First-principles data

With HSE06 on r²SCAN+rVV10 geometries, we obtain for the 180° domain wall on (010) in polar orthorhombic (Pca21) Hf0.750Zr0.250O2 (with the tetragonal pattern reversed and the polar layers in register, which is locally Pbca, one random arrangement of 168 sites) (remark: not checked against measurements) a wall energy of -17 mJ/m² and a mean barrier for the wall to move one step, held flat (with oxygen staying in its cation tetrahedron) of 564 mJ/m².

Calculations on the 180° polarization domain wall on the (010) plane of orthorhombic Hf0.806Ti0.194O2 (space group No. 29, Pca2_1) (tetragonal distortion pattern preserved across the wall, polar layers aligned, single random configuration of 216 sites) with HSE06 on r²SCAN+rVV10 geometries (remark: not checked against measurements) yield a wall energy of 168 mJ/m² and a mean barrier for the wall to move one step, held flat (with oxygen staying in its cation tetrahedron) of 35 mJ/m².

With HSE06 on r²SCAN+rVV10 geometries, we obtain for the 180° domain wall on (010) in polar orthorhombic (Pca21) Zr0.875Ce0.125O2 (with the tetragonal pattern reversed and the polar layers in register, which is locally Pbca, one random arrangement of 168 sites) (remark: not checked against measurements) a wall energy of 0 mJ/m².

Calculations on the 180° polarization domain wall on the (010) plane of orthorhombic HfO2 (space group No. 29, Pca2_1) (tetragonal distortion flipped, polar layers in registry (local Pbca), strain perpendicular to P of 0% along a, +1.5% along b) with HSE06 on r²SCAN+rVV10 geometries (remark: not checked against measurements) yield a wall energy of -6.6 mJ/m².

With r²SCAN on r²SCAN+rVV10 geometries, we obtain for the 180° polarization domain wall on the (010) plane of orthorhombic Hf0.806Ce0.194O2 (space group No. 29, Pca2_1) (tetragonal distortion pattern preserved across the wall, polar layers aligned, single random configuration of 216 sites) (remark: not checked against measurements; a layer may have turned towards the monoclinic phase; the walls aren't all flat) a wall energy of 172 mJ/m².